Crystal	Case	Functional	Remark	Result
the reaction RhCl(PF3)* → Rh(PF3)* + Cl* on Rh(211)	-	harmonic transition-state theory on RPBE//rev-vdW-DF2	-	log10 of the forward rate constant in s⁻¹ (200 °C) 12.3; log10 of the forward rate constant in s⁻¹ (300 °C) 12.3; log10 of the forward rate constant in s⁻¹ (400 °C) 12.4; log10 of the backward rate constant in s⁻¹ (300 °C, per site at unit coverages) 9.7
the reaction Ti(N(CH3)2)* → Ti(CH3NCH2)* + H* on Si-terminated TiSi(210) (axes b < c < a)	-	harmonic transition-state theory on RPBE//rev-vdW-DF2	the barrier may be too low, as DFT didn't follow the whole path	log10 of the forward rate constant in s⁻¹ (200 °C) 4.0; log10 of the forward rate constant in s⁻¹ (300 °C) 5.4; log10 of the forward rate constant in s⁻¹ (400 °C) 6.4; log10 of the backward rate constant in s⁻¹ (300 °C, per site at unit coverages) 8.5
reaction Cu(hfac)(cod)* + H* → Cu(cod)* + Hhfac* on Cu(111)	Hhfac: hexafluoroacetylacetone (enol), cod: 1,5-cyclooctadiene, hfac: hexafluoroacetylacetonate	harmonic transition-state theory on RPBE//rev-vdW-DF2	DFT didn't follow the whole path	log10 of the forward rate constant in s⁻¹ (200 °C, per site at unit coverages) 4.6; log10 of the forward rate constant in s⁻¹ (300 °C, per site at unit coverages) 6.3; log10 of the forward rate constant in s⁻¹ (400 °C, per site at unit coverages) 7.5
SiF4(a) → SiF3(a) + F(a) on the Ir(211) surface with a preadsorbed silicon density of 16.4 atoms/nm²	simulation cell of 1.09 nm² in the surface plane	harmonic transition-state theory on optB88-vdW//rev-vdW-DF2	the same calculation in rev-vdW-DF2 missed its lab check on clean surfaces' barriers; the surface itself rearranges; the layer rearranges into a lower form than its reference; the layer is metastable	log10 of the forward rate constant in s⁻¹ (200 °C) 1.3; log10 of the forward rate constant in s⁻¹ (300 °C) 3.1; log10 of the forward rate constant in s⁻¹ (400 °C) 4.3; log10 of the backward rate constant in s⁻¹ (300 °C, per site at unit coverages) -2.9
step in which adsorbed Ta(CH3)3Cl and adsorbed Al(CH3)2Cl2 react to give adsorbed Ta(CH3)4Cl and adsorbed Al(CH3)Cl2 on Al-terminated Al3Ta(110)	-	harmonic transition-state theory on rev-vdW-DF2	this method missed its lab check on barriers; the saddle is only one stage's, and another may be higher; DFT didn't follow the whole path	log10 of the forward rate constant in s⁻¹ (200 °C, per site at unit coverages) -9.5; log10 of the forward rate constant in s⁻¹ (300 °C, per site at unit coverages) -5.9; log10 of the forward rate constant in s⁻¹ (400 °C, per site at unit coverages) -3.4; log10 of the backward rate constant in s⁻¹ (300 °C, per site at unit coverages) 0.1
conversion of *cyclo[C(CH2CH3)(O)CHCHCHCH] to *EtCp and *O on the (110) facet of Mo	-	harmonic transition-state theory on r2SCAN+rVV10//rev-vdW-DF2	the same calculation in rev-vdW-DF2 missed its lab check on barriers	log10 of the forward rate constant in s⁻¹ (200 °C) 10.7; log10 of the forward rate constant in s⁻¹ (300 °C) 11.2; log10 of the forward rate constant in s⁻¹ (400 °C) 11.5; log10 of the backward rate constant in s⁻¹ (300 °C, per site at unit coverages) -4.1
surface reaction Al(CH3)F(a) → AlF(a) + CH3(a) over Al-terminated TiAl(110) (γ phase)	-	harmonic transition-state theory on rev-vdW-DF2	this method missed its lab check on barriers; only an estimate, as no saddle converged	log10 of the forward rate constant in s⁻¹ (200 °C) 6.8; log10 of the forward rate constant in s⁻¹ (300 °C) 7.8; log10 of the forward rate constant in s⁻¹ (400 °C) 8.5; log10 of the backward rate constant in s⁻¹ (300 °C, per site at unit coverages) 12.0
the reaction C2H4* → CH2CH* + H* on Si-terminated MnP-type RhSi(011) (axes b < a < c)	-	harmonic transition-state theory on rev-vdW-DF2	this method missed its lab check on barriers	log10 of the forward rate constant in s⁻¹ (200 °C) 4.9; log10 of the forward rate constant in s⁻¹ (300 °C) 6.3; log10 of the forward rate constant in s⁻¹ (400 °C) 7.3; log10 of the backward rate constant in s⁻¹ (300 °C, per site at unit coverages) 7.5; log10 of the reaction probability per collision from the gas (300 °C) -2.1
CH3CH(CH3)OH* → CH3CH(CH2)OH* + H* on Co(0001)	-	harmonic transition-state theory on rev-vdW-DF2	this method missed its lab check on barriers	log10 of the forward rate constant in s⁻¹ (200 °C) 4.4; log10 of the forward rate constant in s⁻¹ (300 °C) 5.7; log10 of the forward rate constant in s⁻¹ (400 °C) 6.7; log10 of the backward rate constant in s⁻¹ (300 °C, per site at unit coverages) 6.5; log10 of the reaction probability per collision from the gas (300 °C) -5.0
H loss from H2O* to give OH* and H* on the Si-terminated (10-11) facet of hexagonal-phase MoSi2	-	harmonic transition-state theory on RPBE//rev-vdW-DF2	-	log10 of the forward rate constant in s⁻¹ (200 °C) 8.9; log10 of the forward rate constant in s⁻¹ (300 °C) 9.5; log10 of the forward rate constant in s⁻¹ (400 °C) 9.9; log10 of the backward rate constant in s⁻¹ (300 °C, per site at unit coverages) 1.0; log10 of the reaction probability per collision from the gas (300 °C) -6.3
step H2* + O* → OH* + H* on the (0001) facet of Ru	-	harmonic transition-state theory on optB88-vdW//rev-vdW-DF2	the same calculation in rev-vdW-DF2 missed its lab check on barriers	log10 of the forward rate constant in s⁻¹ (200 °C, per site at unit coverages) 1.1; log10 of the forward rate constant in s⁻¹ (300 °C, per site at unit coverages) 3.1; log10 of the forward rate constant in s⁻¹ (400 °C, per site at unit coverages) 4.5; log10 of the backward rate constant in s⁻¹ (300 °C, per site at unit coverages) 4.3
the reaction CH3CHCH* → CH2CHCH* + H* on Hf/N-terminated HfN(100)	-	harmonic transition-state theory on optB88-vdW//rev-vdW-DF2	the same calculation in rev-vdW-DF2 missed its lab check on barriers; the program warned about an electronic state	log10 of the forward rate constant in s⁻¹ (200 °C) 0.7; log10 of the forward rate constant in s⁻¹ (300 °C) 2.6; log10 of the forward rate constant in s⁻¹ (400 °C) 4.0; log10 of the backward rate constant in s⁻¹ (300 °C, per site at unit coverages) -0.1
the reaction PH* → H* + P* on Si-terminated CoSi2(111)	-	harmonic transition-state theory on optB88-vdW//rev-vdW-DF2	the same calculation in rev-vdW-DF2 missed its lab check on barriers	log10 of the forward rate constant in s⁻¹ (200 °C) 7.1; log10 of the forward rate constant in s⁻¹ (300 °C) 8.2; log10 of the forward rate constant in s⁻¹ (400 °C) 8.9; log10 of the backward rate constant in s⁻¹ (300 °C, per site at unit coverages) 7.5
adsorbed acetylacetonate decomposing to CH3CCHC(CH3)O* + O* on an Al/Rh-terminated RhAl(110) slab	acac: acetylacetonate	harmonic transition-state theory on optB88-vdW//rev-vdW-DF2	the same calculation in rev-vdW-DF2 missed its lab check on barriers	log10 of the forward rate constant in s⁻¹ (200 °C) 9.9; log10 of the forward rate constant in s⁻¹ (300 °C) 10.4; log10 of the forward rate constant in s⁻¹ (400 °C) 10.7; log10 of the backward rate constant in s⁻¹ (300 °C, per site at unit coverages) 7.7
elementary step CCCHCC* → CHCC* + C2* on θ-CuAl2(001) with Al termination	-	harmonic transition-state theory on r2SCAN+rVV10//rev-vdW-DF2	the same calculation in rev-vdW-DF2 missed its lab check on barriers	log10 of the forward rate constant in s⁻¹ (200 °C) 4.4; log10 of the forward rate constant in s⁻¹ (300 °C) 5.7; log10 of the forward rate constant in s⁻¹ (400 °C) 6.7
scission of surface-bound C2H5 into surface-bound CH3 and CH2 on the Al/Ni termination of NiAl(110)	-	harmonic transition-state theory on optB88-vdW//rev-vdW-DF2	the same calculation in rev-vdW-DF2 missed its lab check on barriers	log10 of the forward rate constant in s⁻¹ (200 °C) -3.2; log10 of the forward rate constant in s⁻¹ (300 °C) -0.5; log10 of the forward rate constant in s⁻¹ (400 °C) 1.4; log10 of the backward rate constant in s⁻¹ (300 °C, per site at unit coverages) 6.7
N(CH3)3* → CH3N(CH2)CH3* + H* on the Al-terminated Al3Ti(110) surface	-	harmonic transition-state theory on r2SCAN+rVV10//rev-vdW-DF2	the same calculation in rev-vdW-DF2 missed its lab check on barriers	log10 of the forward rate constant in s⁻¹ (200 °C) -2.8; log10 of the forward rate constant in s⁻¹ (300 °C) -0.1; log10 of the forward rate constant in s⁻¹ (400 °C) 1.8; log10 of the reaction probability per collision from the gas (300 °C) -7.6
CH3C(O)CHC(CH2)O* -> CH2C(O)CHC(CH2)O* + H* on PtSi(011) with Si termination, in the b < a < c setting	-	harmonic transition-state theory on optB88-vdW//rev-vdW-DF2	the same calculation in rev-vdW-DF2 missed its lab check on barriers; the barrier may be too low, as DFT didn't follow the whole path	log10 of the forward rate constant in s⁻¹ (200 °C) 6.1; log10 of the forward rate constant in s⁻¹ (300 °C) 7.2; log10 of the forward rate constant in s⁻¹ (400 °C) 7.9; log10 of the backward rate constant in s⁻¹ (300 °C, per site at unit coverages) 4.6
reaction NH* + O* → OH* + N* on Sc/Si-terminated ScSi(010) (axes c < a < b)	-	harmonic transition-state theory on rev-vdW-DF2	this method missed its lab check on barriers; the program warned about an electronic state; a lower minimum lies just before the saddle	log10 of the forward rate constant in s⁻¹ (200 °C, per site at unit coverages) 11.0; log10 of the forward rate constant in s⁻¹ (300 °C, per site at unit coverages) 11.5; log10 of the forward rate constant in s⁻¹ (400 °C, per site at unit coverages) 11.9
W(C2H5)F3* → W(C2H5)F2* + F* on W(110)	-	harmonic transition-state theory on RPBE//rev-vdW-DF2	-	log10 of the forward rate constant in s⁻¹ (200 °C) 5.5; log10 of the forward rate constant in s⁻¹ (300 °C) 6.8; log10 of the forward rate constant in s⁻¹ (400 °C) 7.8; log10 of the backward rate constant in s⁻¹ (300 °C, per site at unit coverages) 4.5
the reaction SiFCH3* → SiCH3* + F* on Ni/Si-terminated NiSi(111)	-	harmonic transition-state theory on RPBE//rev-vdW-DF2	-	log10 of the forward rate constant in s⁻¹ (200 °C) 5.1; log10 of the forward rate constant in s⁻¹ (300 °C) 6.4; log10 of the forward rate constant in s⁻¹ (400 °C) 7.3; log10 of the backward rate constant in s⁻¹ (300 °C, per site at unit coverages) -0.1
reaction Mo((CH3)3CN)(N(CH3)2)* → Mo((CH3)3CN)* + N(CH3)2* on Mo/N-terminated β-Mo2N(001)	-	harmonic transition-state theory on r2SCAN+rVV10//rev-vdW-DF2	the same calculation in rev-vdW-DF2 missed its lab check on barriers; the program warned about an electronic state	log10 of the forward rate constant in s⁻¹ (200 °C) -1.0; log10 of the forward rate constant in s⁻¹ (300 °C) 1.4; log10 of the forward rate constant in s⁻¹ (400 °C) 3.1; log10 of the backward rate constant in s⁻¹ (300 °C, per site at unit coverages) 11.9
the reaction Co(tmeda)(C2H5)Cl* → Co(tmeda)(C2H4)Cl* + H* on Al/Co-terminated CoAl(110)	tmeda: tetramethylethylenediamine	harmonic transition-state theory on rev-vdW-DF2	this method missed its lab check on barriers; the program warned about an electronic state	log10 of the forward rate constant in s⁻¹ (200 °C) 11.3; log10 of the forward rate constant in s⁻¹ (300 °C) 11.6; log10 of the forward rate constant in s⁻¹ (400 °C) 11.8
the reaction COOH* → CO* + OH* on Si-terminated Mo3Si(110)	-	harmonic transition-state theory on r2SCAN+rVV10//rev-vdW-DF2	the same calculation in rev-vdW-DF2 missed its lab check on barriers; the saddle is mainly another motion than the bond's breaking	log10 of the forward rate constant in s⁻¹ (200 °C) 6.1; log10 of the forward rate constant in s⁻¹ (300 °C) 7.4; log10 of the forward rate constant in s⁻¹ (400 °C) 8.3; log10 of the backward rate constant in s⁻¹ (300 °C, per site at unit coverages) -4.5